DFT results

Calculations on Cs3TlF6 (cesium thallium fluoride) in P21/c with r2SCAN meta-GGA yield a density of 5.05 g/cm³, an energy above competing phases of -15 meV/atom and a cohesive energy of 3.59 eV/atom.

Measurements on CsSrI3 (Cmcm) find a density of 4.25 g/cm³ (single crystal, Eu-doped). With rev-vdW-DF2, we obtain for CsSrI3 in Cmcm a density of 4.29 g/cm³ and an energy above competing phases of 0 meV/atom.

With DFT (PBE), we obtain for NaAuSe2 (sodium gold selenide) in P21/c a density of 6.19 g/cm³, an energy above competing phases of -22 meV/atom and a cohesive energy of 2.86 eV/atom.

Calculations on LuNi5 in P6/mmm with r2SCAN meta-GGA yield a density of 10.04 g/cm³, an energy above competing phases of -18 meV/atom, a cohesive energy of 4.90 eV/atom and a states at Fermi level of 0.72 per eV per atom.

With r2SCAN meta-GGA, we obtain for Rb(ClO4)Ne in P63mc a density of 2.74 g/cm³, an energy above competing phases of 39 meV/atom and a cohesive energy of 2.53 eV/atom.

With r2SCAN meta-GGA, we obtain for Cu3FePdO8 in C2 a density of 5.92 g/cm³, an energy above competing phases of 23 meV/atom and a cohesive energy of 4.09 eV/atom.

Calculations on Rb2KFe2S4 (rubidium potassium iron sulfide) in Cmcm with r2SCAN meta-GGA yield a density of 3.03 g/cm³ and a cohesive energy of 3.69 eV/atom.

Calculations on the Ni-Be compound NiBe5 in F-43m with r2SCAN meta-GGA yield a density of 3.57 g/cm³, a cohesive energy of 4.19 eV/atom and a states at Fermi level of 0.17 per eV per atom.

Experimentally, LiSmO2 (δ, P21/c) has a density of 6.64 g/cm³ (powder, from unit cell). Calculations on LiSmO2 (lithium samarium oxide) in Pnma with r2SCAN meta-GGA yield a density of 5.88 g/cm³ and an energy above competing phases of 17 meV/atom.

Calculations on K3Cu8Se6 in C2/m with r2SCAN meta-GGA yield a density of 5.30 g/cm³, an energy above competing phases of 14 meV/atom, a cohesive energy of 3.43 eV/atom and a states at Fermi level of 0.325 per eV per atom.

With r2SCAN meta-GGA, we obtain for LiCu2F6 in C2 a density of 4.53 g/cm³, an energy above competing phases of 14 meV/atom and a cohesive energy of 3.71 eV/atom.

With r2SCAN meta-GGA, we obtain for Hg3O(SO4) in Cm a density of 7.62 g/cm³, an energy above competing phases of 60 meV/atom and a cohesive energy of 2.91 eV/atom.

Calculations on Zr3Si6C6N4 in P-3m1 with DFT (PBE) yield a density of 4.50 g/cm³, an energy above competing phases of 86 meV/atom, a cohesive energy of 6.68 eV/atom and a states at Fermi level of 0.12 per eV per atom.

Experiment gives Be3P2 (cubic, anti-Mn2O3 type, Ia-3) a density of 2.25 g/cm³ (298 K). With r2SCAN meta-GGA, we obtain for Be3P2 (triberyllium diphosphide) in I-42d (NM calculation) a density of 2.25 g/cm³ and a cohesive energy of 3.97 eV/atom.

Calculations on RbAgCuS2 (rubidium silver copper sulfide) in I-4m2 with r2SCAN meta-GGA yield a density of 4.77 g/cm³, an energy above competing phases of 104 meV/atom, a cohesive energy of 3.22 eV/atom and a states at Fermi level of 0.69 per eV per atom.

Calculations on KMnCr2Te3 (potassium manganese chromium telluride) in P21/m with DFT (PBE) yield a density of 5.47 g/cm³ and a cohesive energy of 3.25 eV/atom.

Experiment gives LiBr (Fm-3m) a cohesive energy of 622.48 kJ/mol (298 K). Experiment gives LiBr (cubic, Fm-3m) a density of 3.46 g/cm³ (298 K). With r2SCAN meta-GGA, we obtain for LiBr in F-43m a density of 2.88 g/cm³, an energy above competing phases of -919 meV/atom and a cohesive energy of 3.19 eV/atom.

With r2SCAN meta-GGA, we obtain for Cs2Li5Zn2Cl11 (cesium lithium zinc chloride) in C2 a density of 2.50 g/cm³, an energy above competing phases of 60 meV/atom and a cohesive energy of 3.20 eV/atom.

With r2SCAN+U, we obtain for K5Mn3F12 (potassium manganese fluoride) in P4/m a density of 3.15 g/cm³ and an energy above competing phases of 5 meV/atom.

With r2SCAN+rVV10, we obtain for Cs3AgGe4 (cesium silver germanide) in Pmmn a density of 4.63 g/cm³ and a cohesive energy of 2.99 eV/atom.

Calculations on Be7B2C3 in R3m with DFT (PBE) yield a density of 2.47 g/cm³, an energy above competing phases of 38 meV/atom and a cohesive energy of 5.32 eV/atom.

Calculations on Rb2NiAs2 (rubidium nickel arsenide) in Cmcm with r2SCAN meta-GGA yield a density of 4.34 g/cm³, an energy above competing phases of -27 meV/atom and a cohesive energy of 2.90 eV/atom.

With r2SCAN meta-GGA, we obtain for LuCu4Ag in F-43m a density of 10.32 g/cm³, an energy above competing phases of -51 meV/atom, a cohesive energy of 4.03 eV/atom and a states at Fermi level of 0.56 per eV per atom.

With r2SCAN meta-GGA, we obtain for LiMn5Au3 in C2 a density of 10.35 g/cm³, an energy above competing phases of 26 meV/atom, a cohesive energy of 3.45 eV/atom and a states at Fermi level of 0.29 per eV per atom.